Computed values

crystal; case; theory; total energy with respect to the P3m1 structure [meV/atom]
2H-CSi; starting prototype: wurtzite; DFT-PBEsol; 2.96